Computed values

We ran optB88-vdW on the (100) surface of YAg₂GaAl (P4/nmm) (6.2 Å film) and found that its electronic DOS in a window of about ±0.2 eV centered on the Fermi energy is 0.590 states/eV per atom.

We ran PBEsol on the (110) surface of La₂YNi (P4mm) (4.9 Å film) (remark: doubtful) and found that its electronic DOS in a window of about ±0.2 eV centered on the Fermi energy is 1.108 states/eV per atom.

When a (001)-cut slab of Co₂Ag₂Cu (about 11 Å thick (on the ordered crystal's own axes), with In for the outermost Ag) is calculated with HSE06, the electronic DOS in a window of about ±0.2 eV centered on the Fermi energy is 0.218 states/eV per atom, the spin polarization ratio near the Fermi energy is 2.44 % and the maximum local spin moment is 2.191 μB.

We ran r2SCAN on the (100) surface of rutile VO₂ (9.1 Å film) and found that its electronic DOS in a window of about ±0.2 eV centered on the Fermi energy is 0.372 states/eV per atom, its spin polarization ratio near the Fermi energy is 100 % and its maximum local spin moment is 1.455 μB.

When the (100) surface of BaPtIn3 (I4mm) (4.8 Å film) is calculated with v2-sregTM, the electronic DOS in a window of about ±0.2 eV centered on the Fermi energy is 0.759 states/eV per atom.

When the (110) surface of TaNbCo (Fmmm) (6.4 Å film) is calculated with PBEsol, the electronic DOS in a window of about ±0.2 eV centered on the Fermi energy is 1.133 states/eV per atom.

We ran vdW-DF-cx on a (111) film of Pd6Zn2B (about 9 Å thick (on the ordered crystal's own axes), with Rh for the outermost Pd) and found that its electronic DOS in a window of about ±0.2 eV centered on the Fermi energy is 0.994 states/eV per atom.

When a (110)-cut slab of GdPtSi (about 7 Å thick, with Pd for the outermost Pt) is calculated with PBEsol, the electronic DOS in a window of about ±0.2 eV centered on the Fermi energy is 0.716 states/eV per atom, the spin polarization ratio near the Fermi energy is -3.86 % and the maximum local spin moment is 6.994 μB.